First-principles data

| Crystal | Space group | Functional | Remark | Result |
|---|---|---|---|---|
| orthorhombic ScZn2GaAl | Imm2, no. 44 | PET-OMat-S (machine-learned potential) | without LO-TO splitting | top optical phonon 281 cm⁻¹ |
| hexagonal Zr4B2TeSe | P-6m2, no. 187 | N12 | - | energy of formation -1.05 eV per atom |
| monoclinic GaIn3As2PSb | Pm, no. 6 | DFT-r2SCAN | - | mean distance from In to its 4 nearest neighbours 2.664 Å |
| hexagonal Mo2Nb3N5 | P-6m2, no. 187 | HSEsol | - | computed band gap 0.00 eV |
| monoclinic ZrNbSe4 | P2/m, no. 10 | rVV10 | - | density of states within about 0.2 eV of the Fermi level 0.481 states/eV per atom; shear modulus (Hill average) 25.83 GPa; Young's modulus (Hill average) 63.71 GPa; Poisson's ratio (Hill average) 0.233 |
| hexagonal KBeAs | P-6m2, no. 187 | vdW-DF2 | - | computed band gap 0.88 eV |
| monoclinic CdHgTeSe | Cm, no. 8 | DFT-r2SCAN | - | volume 32.1 Å³ per atom |
| rhombohedral CoAu3 | R-3m, no. 166 | DFT-r2SCAN | - | density of states within about 0.2 eV of the Fermi level 0.472 states/eV per atom; mean Fermi velocity 6.255 10⁵ m/s; spin polarisation near the Fermi level -43.22 %; largest spin moment on one atom 2.144 μB |